formula & symmetry & case & method & remark & result \\
\hline
tetragonal perovskite BaTiO$_{3}$ & - & (001)-plane biaxial strain: +2%, cell clamped out of plane & CHGNet 0.3.0+D3(BJ) (machine-learned potential) & - & energy relative to the unstrained cell 11.72 meV/atom; mean in-plane stress, positive in tension 6.827 GPa \\
MoSTe & R3m & - & r2SCAN+rVV10 & - & calculated band gap 0.44 eV \\
In3GaN4 & P3m1 & +1.2% biaxial strain in the (10-10) plane & GFN1-xTB (tight binding) & - & energy relative to the unstrained cell 2.031 meV/atom; mean in-plane stress, positive in tension 1.662 GPa \\
HfMoN$_{2}$ & P3m1 & - & DFT (PBE) & doubtful: it includes the strain energy of another functional's geometry & formation energy -0.83 eV per atom \\
In$_{3}$Sb$_{2}$As & I$\bar{4}$m2 & - & DFT (PBE) & - & lattice constant a 4.588 Å; lattice constant c 19.46 Å; density 5.374 g/cm³; mean distance to the nearest neighbour 2.790 Å \\
HfTa$_{2}$Fe & P4/mmm & - & DFT-LDA & - & density 15.33 g/cm³; mean distance to the nearest neighbour 2.693 Å; lattice constant a 3.036 Å; lattice constant c 7.006 Å; mean distance from the Ta site to its 13 nearest neighbours 2.872 Å \\
Cu2Al2Se3Te & C2 & +1.6% uniaxial strain along [100], other dimensions held & DFT (PBEsol) & - & mean electron effective mass 0.11 electron masses \\
RhPt & P$\bar{6}$m2 & at 8 gigapascals & DFT-LDA & - & density of states within about 0.2 eV of the Fermi level 1.865 states/eV per atom; mean Fermi velocity 3.396 10⁵ m/s \\